First-principles data

When K1 Pt5 in P6/mmm, #191 is calculated with DFT (r2SCAN), the bare conduction-electron plasma energy Ep is 4.98 eV, the minimum unscreened plasma energy over polarizations is 4.68 eV, the lowest volume plasmon energy Ep is 21.55 eV, the plasmonic figure of merit −ε′/ε″ at 633 nm is 0.57, the solar absorptivity of the opaque material is 31 % and the luminous transmittance T_lum for a 10 nm thin film is 22 %.
When Au2 Ca1 Mg1 Zn2 in P-3m1, #164 is calculated with DFT (r2SCAN), the wavelength at the reflectance minimum is 450 nm and the reflectivity at the dip is 39 %.